Calculated properties

## GeN6Si2Zn3 (space group P31m), +1.6% strain applied along the [11-20] axis
GGA-PBE results
mean transverse strain ε_trans: -0.387 %

## orthorhombic perovskite NbO3Rb
GGA-PBE results
computed minimum vertical band gap: 3.179 eV